4H-SiC in P63mc, P on Si's site next to a vacancy of Si, in its lowest form at each charge / r2SCAN (remark: not checked against measurements) / trace of the relaxation volume tensor for q = -1, EF at the VBM: 0.5 Å³ / relaxation volume in charge state -1 with the Fermi level at the conduction band minimum: 0.2 Å³ / linear strain dependence of the formation energy under in-plane biaxial tension on (001), defect charge -1, Fermi level pinned at the valence band edge: 20 meV/% / rate of change of the formation energy with uniaxial-stress tensile strain along [100], q = -1, Fermi energy at the valence band edge, lowest value over orientations: 1 meV/% / max ∂E_form/∂ε for [100] uniaxial stress, tension positive, maximum taken over orientations, charge state q = -1, εF = VBM: 21 meV/%